## half-Heusler TaRuSb, Ru_{Sb}⁰ center, 24 atoms per supercell
HSE results
remark: doubtful: the step to a band edge, which was taken from another method's bands, may not hold here
calculated gap between filled and empty levels: 0.000 eV

## rhombohedral GaAlSb₂ (No. 160), Ga_{Sb}⁰ center (next to 3 Al and 1 Ga), 28 atoms per supercell
PBE+D3(BJ) results
calculated gap between filled and empty levels: 0.000 eV

## trigonal PbZnSSe (No. 156), Bi_{Pb} center (4-fold site), substituted fraction x = 1/8
HSE results
remark: doubtful: the step to a band edge, which was taken from another method's bands, may not hold here
calculated gap between filled and empty levels: 0.000 eV

## triclinic In₂Ga₂Se₃Te (No. 1), Se_{Te}⁰ center, +1% biaxial epitaxial strain on (100) (ordered-phase indexing), 32-atom simulation cell
rev-vdW-DF2 results
calculated gap between filled and empty levels: 0.120 eV

## trigonal Ga₂InN₃ (No. 164), Pb_{In} center, substituted fraction x = 1/4
rSCAN results
calculated gap between filled and empty levels: 0.000 eV

## trigonal Al₂AsSb (No. 156), Asᵢ⁰ center, 48 atoms per supercell
r²SCAN results
calculated gap between filled and empty levels: 0.000 eV

## monoclinic Si₄Ge₃Sn (No. 6), Siᵢ⁰ center, +0.75% biaxial epitaxial strain on (100) (ordered-phase indexing), 32-atom simulation cell
r²SCAN results
calculated gap between filled and empty levels: 0.000 eV

## trigonal In₃GaTe₄ (No. 156)
PBE+D3(BJ) results
calculated gap between filled and empty levels: 0.076 eV

## monoclinic Ga₂Al₃P₅ (No. 8), Zn_{Al} center (site 1 of 3), dopant: Zn, 16.7%
rSCAN results
calculated gap between filled and empty levels: 0.000 eV

## SnGe7 (I-42m), Mn substituting for Sn, 1 in 4
HSEsol results
remark: doubtful: the moment doesn't fit the electron count, so bands are partly filled on this k-mesh
calculated gap between filled and empty levels: 0.000 eV
net spin moment of the cell: 3.75 μB
largest spin moment on one atom: 4.046 μB

## alpha-PbO2-type GeO2 (Pbcn), Ag substituting for Ge, 12.5% Ag
r²SCAN results
calculated gap between filled and empty levels: 0.084 eV

## TaNbO5 (P2/m), N substituting for O (site 6 of 6), 10% N
r²SCAN results
calculated gap between filled and empty levels: 0.648 eV

## monoclinic Ge₃Si₁₃ (No. 8), v_{Ge}⁰ center (next to 3 Ge and 1 Si), 32 atoms per supercell
LDA results
calculated gap between filled and empty levels: 0.000 eV

## orthorhombic cadmium oxide (No. 36), In_{Cd} center, +1% equibiaxial strain parallel to (112̄0), In doping level 12.5%
LDA results
calculated gap between filled and empty levels: 0.000 eV

## Cs2Tl2Cl3F3 (R3m), neutral Cs vacancy (12-fold site), 30-atom cell
HSEsol results
calculated gap between filled and empty levels: 0.000 eV

## Cd4SeTe3 (R3m), V substituting for Cd (site 1 of 4), 25% V
GGA-PBE results
calculated gap between filled and empty levels: 0.000 eV